| Compound | Symmetry | Method | Result |
|---|---|---|---|
| NaCl-type yttrium arsenide | - | WC | density of states within about 0.2 eV of the Fermi level 0.116 states/eV per atom; Drude plasma energy (mean over directions) 2.521 eV; resistivity times mean free path, ρλ (mean over directions) 56.12 10⁻¹⁶ Ω m² |
| Ta2TiC3 | P-3m1 | PBEsol | density of states within about 0.2 eV of the Fermi level 0.314 states/eV per atom; Drude plasma energy (mean over directions) 6.675 eV; Drude plasma energy (in the basal plane) 6.635 eV; Drude plasma energy (along c) 6.755 eV; resistivity times mean free path, ρλ (mean over directions) 8.710 10⁻¹⁶ Ω m²; resistivity times mean free path, ρλ (in the basal plane) 8.775 10⁻¹⁶ Ω m² |